Computed values

compound & space group & theory & result \\
\hline
Mg2Fe3GeSi2N8 & P1 & r2SCAN & formation enthalpy -0.70 eV/atom \\
ordered InAs0.25P0.75 & P6_3mc, no. 186 & G0W0 with spin-orbit coupling & calculated bandgap 1.18 eV \\
Ag2Ti2VO10P & Pna2_1, no. 33 & r2SCAN+rVV10 & modulus of elasticity in shear 39 GPa; tensile modulus 94 GPa \\
SrCs2SiS4 & P2_1/c, no. 14 & r2SCAN & mean atomic volume 30.1 Å³ per atom \\